{"formula": "D023-ZrGa3", "sg": "I4/mmm", "xc": "r2SCAN", "298 K rms displacement ⟨u_c²⟩^(1/2) of zirconium atoms [angstrom]": 0.065, "root mean square atomic displacement (Zr, ⊥ c, 298 K) [angstrom]": 0.061, "298 K rms displacement ⟨u_c²⟩^(1/2) of gallium atoms [angstrom]": 0.102, "root mean square atomic displacement (Ga, ⊥ c, 298 K) [angstrom]": 0.084}
{"formula": "ThAg2P2", "sg": "P-3m1", "xc": "r2SCAN", "298 K rms displacement ⟨u_c²⟩^(1/2) of thorium atoms [angstrom]": 0.079, "root mean square atomic displacement (Th, ⊥ c, 298 K) [angstrom]": 0.070, "298 K rms displacement ⟨u_c²⟩^(1/2) of silver atoms [angstrom]": 0.108, "root mean square atomic displacement (Ag, ⊥ c, 298 K) [angstrom]": 0.114, "298 K rms displacement ⟨u_c²⟩^(1/2) of phosphorus atoms [angstrom]": 0.081, "root mean square atomic displacement (P, ⊥ c, 298 K) [angstrom]": 0.080}
{"formula": "rhombohedral SrHfB2O6", "sg": "R-3, #148", "xc": "r2SCAN", "298 K rms displacement ⟨u_c²⟩^(1/2) of strontium atoms [angstrom]": 0.086, "root mean square atomic displacement (Sr, ⊥ c, 298 K) [angstrom]": 0.097, "298 K rms displacement ⟨u_c²⟩^(1/2) of hafnium atoms [angstrom]": 0.078, "root mean square atomic displacement (Hf, ⊥ c, 298 K) [angstrom]": 0.063, "298 K rms displacement ⟨u_c²⟩^(1/2) of boron atoms [angstrom]": 0.087, "root mean square atomic displacement (B, ⊥ c, 298 K) [angstrom]": 0.073}
{"formula": "orthorhombic TaLi2O3", "sg": "Fddd, #70", "xc": "r2SCAN", "rms vibrational amplitude of Li in the a direction at 298 K [angstrom]": 0.136, "root-mean-square displacement of lithium atoms along b at 298 K [angstrom]": 0.174, "298 K rms displacement ⟨u_c²⟩^(1/2) of lithium atoms [angstrom]": 0.119, "rms vibrational amplitude of Ta in the a direction at 298 K [angstrom]": 0.058, "root-mean-square displacement of tantalum atoms along b at 298 K [angstrom]": 0.062, "298 K rms displacement ⟨u_c²⟩^(1/2) of tantalum atoms [angstrom]": 0.055}
{"formula": "trigonal Cs2SnN6H12", "sg": "P-3, #147", "xc": "r2SCAN+rVV10", "298 K rms displacement ⟨u_c²⟩^(1/2) of hydrogen atoms [angstrom]": 0.195, "root mean square atomic displacement (H, ⊥ c, 298 K) [angstrom]": 0.212}
{"formula": "Y5Mo2O12", "sg": "Pmn21", "xc": "r2SCAN+U", "rms vibrational amplitude of O in the a direction at 298 K [angstrom]": 0.078, "root-mean-square displacement of oxygen atoms along b at 298 K [angstrom]": 0.078, "298 K rms displacement ⟨u_c²⟩^(1/2) of oxygen atoms [angstrom]": 0.077}
{"formula": "monoclinic LaKGeS4", "sg": "P21, #4", "xc": "r2SCAN+rVV10", "rms vibrational amplitude of K in the a direction at 298 K [angstrom]": 0.176, "root-mean-square displacement of potassium atoms along b at 298 K [angstrom]": 0.185, "298 K rms displacement ⟨u_c²⟩^(1/2) of potassium atoms [angstrom]": 0.130, "rms vibrational amplitude of La in the a direction at 298 K [angstrom]": 0.103, "root-mean-square displacement of lanthanum atoms along b at 298 K [angstrom]": 0.121, "298 K rms displacement ⟨u_c²⟩^(1/2) of lanthanum atoms [angstrom]": 0.112}
{"formula": "KLiPO3F·H2O", "sg": "P21/c", "xc": "r2SCAN", "rms vibrational amplitude of O in the a direction at 298 K [angstrom]": 0.143, "root-mean-square displacement of oxygen atoms along b at 298 K [angstrom]": 0.144, "298 K rms displacement ⟨u_c²⟩^(1/2) of oxygen atoms [angstrom]": 0.129, "rms vibrational amplitude of F in the a direction at 298 K [angstrom]": 0.167, "root-mean-square displacement of fluorine atoms along b at 298 K [angstrom]": 0.115, "298 K rms displacement ⟨u_c²⟩^(1/2) of fluorine atoms [angstrom]": 0.174}
{"formula": "triclinic KC3O5N4H", "sg": "P-1, #2", "xc": "r2SCAN", "rms vibrational amplitude of O in the a direction at 298 K [angstrom]": 0.195, "root-mean-square displacement of oxygen atoms along b at 298 K [angstrom]": 0.176, "298 K rms displacement ⟨u_c²⟩^(1/2) of oxygen atoms [angstrom]": 0.213, "rms vibrational amplitude of N in the a direction at 298 K [angstrom]": 0.186, "root-mean-square displacement of nitrogen atoms along b at 298 K [angstrom]": 0.162, "298 K rms displacement ⟨u_c²⟩^(1/2) of nitrogen atoms [angstrom]": 0.161}
{"formula": "SrVHTeO6", "sg": "P21/c", "xc": "r2SCAN", "rms vibrational amplitude of H in the a direction at 298 K [angstrom]": 0.194, "root-mean-square displacement of hydrogen atoms along b at 298 K [angstrom]": 0.142, "298 K rms displacement ⟨u_c²⟩^(1/2) of hydrogen atoms [angstrom]": 0.158, "rms vibrational amplitude of Te in the a direction at 298 K [angstrom]": 0.090, "root-mean-square displacement of tellurium atoms along b at 298 K [angstrom]": 0.089, "298 K rms displacement ⟨u_c²⟩^(1/2) of tellurium atoms [angstrom]": 0.109}
{"formula": "V3Ba5O12F apatite", "xc": "r2SCAN", "298 K rms displacement ⟨u_c²⟩^(1/2) of fluorine atoms [angstrom]": 0.248, "root mean square atomic displacement (F, ⊥ c, 298 K) [angstrom]": 0.117}
{"formula": "1H-AlCaSi", "xc": "r2SCAN", "298 K rms displacement ⟨u_c²⟩^(1/2) of calcium atoms [angstrom]": 0.094, "root mean square atomic displacement (Ca, ⊥ c, 298 K) [angstrom]": 0.102, "298 K rms displacement ⟨u_c²⟩^(1/2) of aluminum atoms [angstrom]": 0.190, "root mean square atomic displacement (Al, ⊥ c, 298 K) [angstrom]": 0.079, "298 K rms displacement ⟨u_c²⟩^(1/2) of silicon atoms [angstrom]": 0.134, "root mean square atomic displacement (Si, ⊥ c, 298 K) [angstrom]": 0.078}